DFT results

GFN1-xTB (tight binding) predicts that brookite TiO₂ (Pbca, orthorhombic) has a harmonic mean of the directional hole effective masses of 2.783 m₀. Experiment gives TiO2 (anatase, I41/amd) a hole mass of 0.8 m_e.

DFT (r2SCAN) predicts that BaSrRb₂Br₆ (P2₁/c, monoclinic) has a harmonic mean of the directional hole effective masses of 1.614 m₀.

DFT (r2SCAN) gives Al₃As₂Sb (I-4m2, tetragonal) a harmonic mean of the directional hole effective masses of 0.241 m₀.

DFT (r2SCAN) gives ZrHfN₂O (Cm, monoclinic) (+1.5% biaxial strain in the (010) plane) a harmonic mean of the directional hole effective masses of 0.990 m₀, a strain energy of 7.722 meV per atom and a mean in-plane stress σ∥ (positive = tensile) of 6.880 GPa.

DFT (PBEsol) predicts that NbTaK₂O₆ (P4/mmm, tetragonal) (remark: doubtful) has a harmonic mean of the directional hole effective masses of 1.456 m₀.

DFT (PBEsol) gives SnHfLaNaO₆ (I-4, tetragonal) (remark: doubtful) a harmonic mean of the directional hole effective masses of 1.661 m₀.

DFT (r2SCAN) gives InYN₂ (P4/nmm, tetragonal) a harmonic mean of the directional hole effective masses of 0.708 m₀.

DFT (PBEsol) gives In₂AlSc₃N₆ (P31m, trigonal) a harmonic mean of the directional hole effective masses of 1.448 m₀.

rev-vdW-DF2 gives GeSnCl₄ (C2/m, monoclinic) (remark: doubtful) a harmonic mean of the directional hole effective masses of 1.523 m₀.

vdW-DF-C09 predicts that CaCdZn2O4 (Amm2) (+1.5% biaxial strain in the (010) plane) has a harmonic mean of the directional hole effective masses of 0.596 m₀, a strain energy of 3.655 meV per atom and a mean in-plane stress σ∥ (positive = tensile) of 2.597 GPa.

DFT (PBEsol) predicts that SiO₂ (Ama2, orthorhombic) (+1% biaxial strain in the (100) plane) has a harmonic mean of the directional hole effective masses of 3.896 m₀, a strain energy of 0.348 meV per atom and a mean in-plane stress σ∥ (positive = tensile) of 0.651 GPa.

DFT (PBE) gives TiZrBa₂O₆ (P4/mmm, tetragonal) a harmonic mean of the directional hole effective masses of 1.155 m₀.

DFT (PBEsol) gives Ba₂OTe (R-3m, rhombohedral) a harmonic mean of the directional hole effective masses of 0.443 m₀.

DFT (PBE) gives GaIn₂AlO₆ (R3, rhombohedral) a harmonic mean of the directional hole effective masses of 1.759 m₀.

AM05 predicts that LiCa2LaTi4O12 (I4/mmm) (remark: doubtful) has a harmonic mean of the directional hole effective masses of 2.042 m₀.

vdW-DF-cx predicts that SnCdNa₂Te₄ (I-42m, tetragonal) (remark: doubtful: the gap is so narrow that the bands may be inverted) has a harmonic mean of the directional hole effective masses of 0.479 m₀.